| Compound | Space group | Case | Theory | Remark | Result |
|---|---|---|---|---|---|
| ordered Sn0.5Ge0.5SSe | C2/m | neutral tin vacancy, 36-atom cell | rev-vdW-DF2 | doubtful: the cell, or its vacuum, may be too small for this result | theoretical energy gap between occupied and unoccupied states 0.021 eV |
| half-Heusler YNiBi | - | - | vdW-DF-cx | - | theoretical energy gap between occupied and unoccupied states 0.196 eV |
| ordered In0.5Ga0.5Se0.75Te0.25 | P3m1 | selenium-site antimony (site 1 of 3), 1 in 12 | PBE+D3(BJ) | - | theoretical energy gap between occupied and unoccupied states 0.000 eV |
| C5 Si3 Ti2 | P3m1 | titanium-site niobium (site 1 of 2), 16.7% Nb | GGA-PBE | - | theoretical energy gap between occupied and unoccupied states 0.000 eV |
| ordered SnS1.5Te0.5 | Ima2 | tin-site aluminum (next to 4 S and 2 Te), 1 in 8 | TPSS | - | theoretical energy gap between occupied and unoccupied states 0.000 eV |
| Cd3 S5 Te1 Zn3 | P3m1 | - | GGA-PBE | - | theoretical energy gap between occupied and unoccupied states 0.177 eV |
| thortveitite-type indium disilicate | - | neutral silicon vacancy, 33-atom cell | HSE06@PBE | - | theoretical energy gap between occupied and unoccupied states 1.211 eV; largest atomic spin magnetic moment 0.626 μ_B |
| GeBiSb3Te7 | P3m1 | Br substituting for Te (site 5 of 7), 3.57% Br | rev-vdW-DF2 | - | theoretical energy gap between occupied and unoccupied states 0.000 eV |
| Ag2 Cl6 Re1 | R-3 | neutral silver antisite on the rhenium site, 36-atom cell | rVV10 | not the ground state | theoretical energy gap between occupied and unoccupied states 0.000 eV |
| ScTaO4 (scandium tantalate) | I-4m2 | oxygen-site fluorine (next to 1 Sc and 2 Ta), 25% F | LDA (VWN) | - | theoretical energy gap between occupied and unoccupied states 0.000 eV |
| ordered MoS0.25Se0.25Te1.5 | Pm | neutral tellurium vacancy (site 4 of 6), 24-atom cell | DFT-LDA | - | theoretical energy gap between occupied and unoccupied states 0.173 eV |
| hexagonal germania | - | oxygen-site nitrogen, 5.56% N | HSE06@PBE | - | theoretical energy gap between occupied and unoccupied states 3.215 eV; net μ_spin per cell 1 μ_B; largest atomic spin magnetic moment 0.308 μ_B |
| C1 Ga2 S1 | R3m | neutral gallium vacancy (3-fold site), 28-atom cell | PBE+D3(BJ) | - | theoretical energy gap between occupied and unoccupied states 0.204 eV |
| InS (indium monosulfide) | - | indium-site germanium in a sheet, 5.56% Ge | HSE06 hybrid DFT | doubtful: the step to a band edge, which was taken from another method's bands, may not hold here | theoretical energy gap between occupied and unoccupied states 0.227 eV |
| Sn4Ge9Si3 | P3m1 | - | r2SCAN meta-GGA | - | theoretical energy gap between occupied and unoccupied states 0.132 eV |
| TiSi2C3 | I-4m2 | neutral Ti vacancy, 54-atom cell | r2SCAN meta-GGA | - | theoretical energy gap between occupied and unoccupied states 0.000 eV |
| Al2 N3 Sc1 | P-3m1 | neutral aluminum antisite on the scandium site, 36-atom cell | r2SCAN0 | - | theoretical energy gap between occupied and unoccupied states 4.417 eV |
| ordered Sn0.0625Si0.4375Ge0.5 | P1 | neutral silicon vacancy (site 6 of 7), 32-atom cell | GGA-PBEsol | - | theoretical energy gap between occupied and unoccupied states 0.000 eV |
| SnSi4 | R3m | Co substituting for Si (site 8 of 8), 1 in 32 | GGA-PBEsol | - | theoretical energy gap between occupied and unoccupied states 0.000 eV |
| ordered Sn0.375Ge0.625 | P3m1 | - | HSE06 hybrid DFT | - | theoretical energy gap between occupied and unoccupied states 0.000 eV |
| Cr1 Se4 W1 | P-6m2 | neutral chromium vacancy, 24-atom cell | HSE06 hybrid DFT | doubtful: the moment doesn't fit the electron count, so bands are partly filled on this k-mesh | theoretical energy gap between occupied and unoccupied states 0.000 eV; net μ_spin per cell 4.5 μ_B; largest atomic spin magnetic moment 2.575 μ_B |
| InAl2Sb3 | I-4m2 | neutral H interstitial, 30-atom cell | HSE06 hybrid DFT | - | theoretical energy gap between occupied and unoccupied states 0.690 eV; net μ_spin per cell 1 μ_B; largest atomic spin magnetic moment 0.233 μ_B |
| Cs2AgBiBr6 (CABB) | Fm-3m | silver-site potassium, 1 in 4 | DFT-LDA | - | theoretical energy gap between occupied and unoccupied states 1.138 eV |
| As2 In3 Sb1 | P1 | indium-site gallium (site 4 of 6), 1 in 12 | GGA-PBE | - | theoretical energy gap between occupied and unoccupied states 0.018 eV |
| nevskite (bismuth monoselenide) | - | bismuth-site antimony (site 2 of 3), 1 in 18 | PBE+D3(BJ) | - | theoretical energy gap between occupied and unoccupied states 0.000 eV |
| SnSiO4 | C2221 | F substituting for O (site 1 of 2), 1 in 16 | HSE06 hybrid DFT | - | theoretical energy gap between occupied and unoccupied states 1.855 eV; net μ_spin per cell 1 μ_B; largest atomic spin magnetic moment 0.451 μ_B |
| zinc-blende GaSb | F-43m | neutral Ga vacancy, 32-atom cell | DFT-LDA | - | theoretical energy gap between occupied and unoccupied states 0.000 eV |
| GeSb2S4 | R3m | neutral S vacancy (site 4 of 4), 28-atom cell | rev-vdW-DF2 | - | theoretical energy gap between occupied and unoccupied states 0.095 eV |
| Pb3 Se2 Te1 | C2/m | selenium-site arsenic (site 2 of 2), 12.5% As | DFT-LDA | - | theoretical energy gap between occupied and unoccupied states 0.000 eV |
| Al1 Ga3 In2 N6 | P3m1 | neutral gallium vacancy (site 1 of 3), 36-atom cell | B3LYP | doubtful: the moment doesn't fit the electron count, so bands are partly filled on this k-mesh | theoretical energy gap between occupied and unoccupied states 0.000 eV; net μ_spin per cell 2 μ_B; largest atomic spin magnetic moment 0.554 μ_B |
| PtAs2 (platinum diarsenide) | Pa-3 | - | GGA-PBE | - | theoretical energy gap between occupied and unoccupied states 0.090 eV |
| Zn5STe4 | R3m | Sb substituting for Zn (site 2 of 5), 1 in 20 | HSE06 hybrid DFT | - | theoretical energy gap between occupied and unoccupied states 0.888 eV; net μ_spin per cell 1 μ_B; largest atomic spin magnetic moment 0.317 μ_B |